Formula & Space group & System & Theory & Remark & Result \\
\hline
methylated a-SiO₂ slab modeling SiOCH, bearing 2.8 Si-CH₃ groups and 1.4 OH groups per nm² & - & reaction O-H* + MoO2Cl2 → O-MoO2Cl* + HCl at a full inhibitor layer of butylphosphonic acid (bound by BuPO3H2 + OH* → PC4H10O3* + H2O; 0.7 per nm²), in-plane cell area 1.45 nm² & ωB97M-V//r2SCAN+rVV10 & not checked against measurements; one patch of a glass that a learned potential made; the separated products may be too high; the slab may have a lower form & reaction energy (from the separated reactants to the separated products) 0.42 eV \\
(211) twin boundary in monoclinic HfO₂ & - & - & r2SCAN & may depend on the cell's size & shortest Hf-Hf distance 3.14 Å; shortest Hf-O distance 1.95 Å; shortest O-O distance 2.33 Å \\
*CHCCHCCCHCHO + *O → *CHCCHCCCHCO + *OH on Ru(10-11) & - & - & rev-vdW-DF2 & a lower path, on which other bonds change too, may exist; the barrier may be far too high, as the path may not begin at the reactant's lowest pose & C-H distance in the transition state (breaking bond) 1.54 Å; H-O distance in the transition state (forming bond) 1.37 Å; magnitude of the transition state's imaginary frequency (rigid slab) 1615 cm-1; net Bader charge on the adsorbate in the transition state -2.27 e; zero-point correction to the forward barrier -0.16 eV \\
unimolecular decomposition of the free H₂O cation to H + OH⁺ & - & - & ωB97M-V//ωB97X-D3(BJ) & not checked against measurements & dissociation energy at 0 K 5.49 eV \\
bare TiN(100) & - & MoOCl4 adsorbed on a full inhibitor layer of pyridine (bound by pyridine → C5H4N* + ½ H2; 4.5 per nm²), 1.78 nm² cell & rev-vdW-DF2//r2SCAN+rVV10 & not checked against measurements; the adsorbed precursor is ionized, so this holds only at about one per cell & molecular adsorption energy (negative if bound) -2.27 eV \\
surface reaction CCCHCHCHCHCHO_ads → CHCHCHCHCHCC_ads + O_ads on single-crystal Cu(111) & - & - & RPBE//rev-vdW-DF2 & not checked against measurements & reaction energy (each species adsorbed separately) 0.59 eV \\
antipolar orthorhombic (Pbca) HfO2 with Ti on 3.12% of the cation sites & - & stress-free, one quasi-random Hf31TiO64 cell & r2SCAN+rVV10 & - & volume per cation site 32.71 Å³ \\
H-covered Si(001)-2×1 & - & reaction H* + H* → H2(g) (recombinative desorption) at the two atoms of one dimer (Si-H and Ge-H), 2.36 nm² cell & transition-state theory on rev-vdW-DF2//r2SCAN+rVV10 & r2SCAN+rVV10 missed its lab check on barriers; a higher saddle may lie on the way; other bonds change too; the surface rearranged as it relaxed & log10 of the rate constant of crossing the barrier in s⁻¹ (400 °C) -1.6; log10 of the rate constant of crossing the barrier in s⁻¹ (600 °C) 1.9; log10 of the rate constant of crossing the barrier in s⁻¹ (800 °C) 4.1; log10 of the rate constant of crossing the barrier in s⁻¹ (1000 °C) 5.6 \\
zinc oxide (ZnO) & - & (Vac_O + Vac_O) complex, charge +1, spin 1/2, about C1 symmetry, nucleus: O with 4 Zn at 1.93 to 2.01 Å, 3.22 Å from the atom with the most spin & r2SCAN on HSE06 geometries & this charge is never the stable one; in a test radical the isotropic part was over 25% off the all-electron value & isotropic ¹⁷O hyperfine coupling a -19.7 MHz; axial ¹⁷O hyperfine coupling b (A∥ = a + 2b) -4.48 MHz \\
clean Mo(110) & - & Zn atom (in C2H5Zn; bonded to C, and to 3 Mo of the surface) of the adsorbed product of the step ZnEt2 → ZnEt* + Et*, surface coverage 0.89 nm⁻² & r2SCAN ΔSCF on r2SCAN+rVV10 geometries & its lab check passed, but had no case like this; its calibration, in a metal, may not carry over; the product may have lower forms & core-level Zn 2p3/2 binding energy (from the Fermi level, calibrated to one measured line) 1020.95 eV \\
amorphous silicon nitride with 20 at.% incorporated H (SiN:H, simulated as Si₄₄N₆₂H₂₆) & - & one Ne atom, guest stationary in the most stable position of one cell, its centre 2.12 Å from the nearest atom of the empty glass, nearest guest–host pair Ne–H at 2.16 Å & r2SCAN+rVV10 & the glass is a bond-switching model & Bader charge of Ne -0.04 e; largest displacement of an atom of the glass 0.21 Å; strain energy of the glass 0.01 eV \\
V_O-2H complex in a-InGaZnO with In:Ga:Zn = 5:1:3 & - & site mean & HISS & a learned potential made the glass; not checked against measurements; a larger cell would probably lower r2SCAN's barrier at most sites & lowest single-hop barrier (charge 0, from two H on metals to one H on metal and a hydroxyl) 1.50 eV; lowest single-hop barrier (charge 0, from two H on metals to H2) 1.35 eV \\
a-TiO₂ (4.1 OH/nm²) & - & reaction O-H* + HfCl4 → O-HfCl3* + HCl at a full inhibitor layer of trimethoxy(propyl)silane (bound by Si(nPr)(OMe)3 + H* → SiC5H13O2* + CH4O; 2.0 per nm²), less one molecule per cell,, in-plane cell area 1.46 nm², pressure of the gas 10 Pa & transition-state theory on rev-vdW-DF2//r2SCAN+rVV10 & not checked against measurements; an unconfirmed saddle; one patch of a glass that a learned potential made; with estimated vibrations & log10 of the net rate per site in s⁻¹, ignoring competing reactions (150 °C) 4.0; log10 of the net rate per site in s⁻¹, ignoring competing reactions (250 °C) 4.1; log10 of the net rate per site in s⁻¹, ignoring competing reactions (350 °C) 4.1 \\
all-amorphous SiO₂-on-InGaZnO₄ stack & - & O atom (bonded to 2 Si at 1.59 to 1.63 Å with an angle of 158°; 2.9 Å from the defect's centre; 1.8 Å into the amorphous SiO2 from the interface) at an O vacancy with added Cl (charge +1; 0.6 Å into the amorphous InGaZnO4 from the interface) in a stack & HSE06 & one small model of the interface; includes a wider rearrangement of the stack & intrinsic-atomic-orbital (IAO) charge of O (ground state) -0.90 e \\
w-Al₀.₆₇Sc₀.₃₃N with Zn at 6.25% of the metal sites and charge-balancing vacancies at 2.08% of the N sites & - & zero stress, one Al₂₉Sc₁₆Zn₃N₄₇ special quasirandom structure (SQS) & r2SCAN+rVV10 & - & mean Born effective charge of N (perpendicular to c) -2.75 e; mean Born effective charge of N (along c) -2.92 e \\
molybdenum disilicide (MoSi₂) & I4/mmm & isolated [100] wire in vacuum, 0.46 nm in diameter,, 4-atom Mo₂Si₂ repeat unit, axial transport at 300 K & PBEsol on rescaled r2SCAN geometries & not checked against measurements; functionals differ widely on its moments & ballistic conductance (Fermi level shifted by -0.2 eV) 3.11 G₀; ballistic conductance (Fermi level shifted by -0.1 eV) 3.01 G₀; ballistic conductance (Fermi level shifted by +0.1 eV) 3.22 G₀; ballistic conductance (Fermi level shifted by +0.2 eV) 3.98 G₀ \\